Calculated properties

With HSE06, we obtain for an Al dopant on a Cd site in rhombohedral CdInSbSe [R3m, #160] (1 in every 7 substituted) (remark: doubtful: it includes the strain energy of another functional's geometry) a substitution energy E_sub of 0.9 eV. Calculations on tetragonal Mo5CuAl2 [P-4m2, #115] with HISS yield a DOS within ~0.4 eV of E_F of 0.395 states/eV per atom. Calculations on Mg substituting for Mo (10-fold site) in MoAl4 [Cm] (1 in 6) with r2SCAN+SOC yield a DOS within ~0.4 eV of E_F of 0.282 states/eV per atom. Calculations on a (100) slab of orthorhombic Pb2SnSSe2 [Imm2, #44] (6.3 Å thick film) with r2SCAN yield an ionisation energy of 4.6 eV. Calculations on a (100) slab of tetragonal TaCoNi [I4mm, #107] (4.7 Å thick film) with MVS (remark: doubtful) yield a DOS within ~0.2 eV of E_F of 0.823 states/eV per atom, a spin polarisation in the vicinity of the Fermi level of -36.97 % and a maximum local spin moment of 1.652 μ_B. Calculations on a Ga dopant on a Zr site in rhombohedral Zr3O [R-3c, #167] (1 in every 24 substituted) with HSE06 yield a DOS within ~0.4 eV of E_F of 0.368 states/eV per atom. With r2SCAN, we obtain for a (11-20) slab of rhombohedral Ga3AlP2Sb2 [R3m, #160] (10.2 Å thick film) an ionisation energy of 5.0 eV. Calculations on a (11-20) slab of rhombohedral AlB3As4 [R3m, #160] (7.0 Å thick film) with PET-MAD-S 1.6 (machine-learned potential) yield a γ_surf of 1.0 J/m^2. Calculations on a (100) slab of monoclinic PtNi2 [C2/m, #12] (15.4 Å thick film) with r2SCAN+rVV10 yield an electron work function of 4.7 eV. With HSE06, we obtain for monoclinic Rb2SrSn2S4 [C2/m, #12] a calculated band-gap energy of 1.4 eV. With r2SCAN+D3(BJ)-ATM, we obtain for monoclinic SbSeCl [C2/m, #12] a heat of formation of -0.6 eV per atom. Calculations on the neutral S vacancy in cubic NiCo2S4 (nickel cobalt sulfide) [Fd-3m, #227] (simulation box of 28 atoms) with r2SCAN yield a DOS within ~0.4 eV of E_F of 0.616 states/eV per atom. With TASK, we obtain for a (101) slab of tetragonal Cs2TeCl4Br2 [I4/mmm, #139] (12.2 Å thick film) an ionisation energy of 6.1 eV. Calculations on the (11-20) surface of HgGeSe [P3m1] (7.9 Å film) with MS0 yield a calculated minimum direct band gap of 0.881 eV. With r2SCAN, we obtain for tetragonal Ir3Si [I4/mcm, #140] a DOS within ~0.2 eV of E_F of 0.528 states/eV per atom. With HSE06, we obtain for a neutral Te-on-Y antisite (5-fold site) in Y8CTe3S3 [R-3m] (30-atom cell, from the pure elements) (remark: doubtful: it includes the strain energy of another functional's geometry) an E_form of 1.8 eV. With HSE06, we obtain for monoclinic Nb2Te3 [P21/m, #11] a DOS within ~0.4 eV of E_F of 0.363 states/eV per atom. Calculations on the (10-10) surface of Ca3Mg3In2Ga [P-62m] (13.7 Å film) with HSE12 (remark: doubtful: it includes the strain energy of another functional's geometry) yield a γ_surf of 0.9 J/m^2. Calculations on a (110) slab of cubic Ti2MoAu [Fm-3m, #225] (8.9 Å thick film) with PBEsol yield a DOS within ~0.2 eV of E_F of 0.923 states/eV per atom. With HSE06, we obtain for triclinic In4Sn3O12 [P1, #1] a cell parameter a of 6.163 Å, a lattice parameter b of 6.234 Å and a c-axis length of 6.267 Å. With r2SCAN+rVV10, we obtain for a P dopant on a S site (site 5 of 8) in trigonal TiSnPt2S8 [P3m1, #156] (1 in every 32 substituted) a cell parameter a of 3.556 Å, a c-axis length of 21.68 Å, a ⟨d⟩ from the doped site to its 3 NNs of 2.361 Å and a per-atom volume change ΔV/V_0 of -1.467 %. With r2SCAN, we obtain for the neutral Ta vacancy in cubic TaW2Mo [Fm-3m, #225] (simulation box of 32 atoms) an average outward relaxation of the first-neighbor shell around the defect of -0.063 Å and a maximum atomic displacement in the host lattice of 0.063 Å. Calculations on the (11-20) surface of HfZr3Sb2P2 [P3m1] (3.8 Å film) with HSE06 yield a calculated band-gap energy of 0.0 eV. Calculations on a neutral Pd-on-Se antisite defect (site 3 of 3) in monoclinic Ta2PdSe6 [C2/m, #12] (27-atom cell, chemical potentials of the pure elements) with PET-OMat-S (machine-learned potential) (remark: doubtful: it includes the strain energy of another functional's geometry) yield an E_form of 1.4 eV.